{"formula": "decomposition of Mo(C6H6)2* to Mo(C6H6)* + C6H6* on t-MoSi2(112) with Si termination and a precoverage of 4.8 H/nm²", "case": "1.65 nm² cell", "xc": "RPBE//rev-vdW-DF2", "remark": "the path may rise further; only an estimate, as no saddle converged", "activation energy (Ea) relative to the adsorbed reactant state [eV]": 2.26, "transition-state energy relative to the gas-phase reactant [eV]": 2.17}
{"formula": "cubic Y2O3", "case": "substitutional Si impurity at the Y site neighboring the O vacancy (SiY–VO), charge -1, on the Y site with 6 O at 2.25 to 2.33 Å", "xc": "DFT (r2SCAN)", "remark": "such values missed their lab check", "O 1s EB(defective) − EB(pristine) in the initial-state picture for an atom 2.2 Å from the defect centre [eV]": 0.62, "O 1s EB(defective) − EB(pristine) in the initial-state picture for an atom 2.3 Å from the defect centre [eV]": 0.59, "O 1s ΔBE (initial state, defective minus perfect crystal, 2-atom average at 2.9 Å from the defect center) [eV]": -0.77, "O 1s EB(defective) − EB(pristine) in the initial-state picture for an atom 3.5 Å from the defect centre [eV]": -0.18, "initial-state O 1s ΔBE referenced to the defect-free host (1 atom, distance to defect center 3.6 Å, algebraic minimum over 2 nonequivalent sites at that distance) [eV]": -1.05, "initial-state O 1s core-level binding energy shift relative to the pristine crystal for an atom 3.6 Å from the defect center (higher value of 2 inequivalent site types at that distance) [eV]": -0.04}
{"formula": "monoclinic ZrO2", "case": "substitutional Sc impurity at the Zr site (ScZr), charge 0, spin 1/2, about C1 symmetry, nucleus: Zr with 7 O at 2.04 to 2.24 Å, 2.17 Å from the atom with the most spin", "xc": "r2SCAN on HSE06 geometries", "remark": "a lower, rearranged state exists", "quadrupolar coupling constant of ⁹¹Zr [MHz]": 8.57, "Voronoi atomic spin population ρ [electrons]": -0.015}
{"formula": "Co(0001) (clean surface)", "case": "ordered monolayer of the phosphonic acid C10H6F17O3P (R-PO(OH)2 → RPO3* + H2, R = 1H,1H,2H,2H-perfluorodecyl), 2.72 molecules per nm², 1 per cell", "xc": "rev-vdW-DF2", "remark": "this kind of calculation missed its lab check", "monolayer thickness d between the uppermost atoms of the uncoated substrate and of the molecules, neglecting H [Å]": 13.1}